| Crystal | Symmetry | System | Functional | Remark | Gallium-69 contact hyperfine constant [MHz] | b(⁶⁹Ga) (axial hf term, A∥ = a + 2b) [MHz] |
|---|---|---|---|---|---|---|
| wurtzite GaN | P63mc | Cd on Ga's site, charge 0, spin 1/2, about Cs symmetry, nucleus: Ga with 4 N at 1.91 to 1.95 Å, 4.77 Å from the atom with the most spin, mean of 2 alike | DD-PBE0 on HSE06 geometries | the isotropic part lacks core polarization | -13.8 | 0.92 |
| monoclinic Ga₂O₃ | - | defect pair of a Ti-on-Ga substitution and a F-on-O substitution, charge +1, spin 1/2, on the O site with 3 Ga at a mean 1.91 Å and the Ga site with 6 O at a mean 2.00 Å, about C1 symmetry, nucleus: Ga with 6 O at 1.93 to 2.09 Å, 3.03 Å from the atom with the most spin | r²SCAN on HSE06 geometries | the isotropic part lacks core polarization; in a test radical the isotropic part was over 25% off the all-electron value | 202 | 1.47 |
| zinc-blende GaAs | F-43m | Au on Ga's site, charge 0, spin 1, about C3v symmetry, nucleus: Ga with 4 As at 2.43 to 2.46 Å, 3.97 Å from the atom with the most spin, mean of 3 alike | DD-PBE0 on HSE06 geometries | the ground state is unsure; sensitive to the k-mesh; rough, as it's sensitive to the k-mesh; the isotropic part lacks core polarization | 11.0 | 2.30 |
| cubic GaP | - | defect pair of a Mg-on-Ga substitution and a Mg-on-Ga substitution, charge -1, spin 1/2, about C2v symmetry, nucleus: Ga with 4 P at 2.33 to 2.37 Å, 4.47 Å from the atom with the most spin, mean of 4 alike | PBEsol on HSE06 geometries | probably depends on the cell's size; the isotropic part lacks core polarization | -11.5 | -0.53 |